DFT results

## the (31-44) twin boundary in hcp Re
r²SCAN results
shortest Re–Re interatomic distance: 2.53 Å